GGA-PBEsol predicts that the (100) face of monoclinic MnAu₆Ag₂ (C2/m) (8.6 Å film) has a vacuum work function of 4.8 eV. r²SCAN predicts that a Na-on-Ge substitution (Na_Ge) in monoclinic hafnium germanate (C2/c) (1 in 4) has an a-axis lattice constant of 7.063 Å, a lattice parameter b of 10.47 Å, a unit-cell parameter c of 4.997 Å, an average distance from the dopant site to its 4 nearest neighbors of 2.110 Å and a change in cell volume per atom of 4.325 %.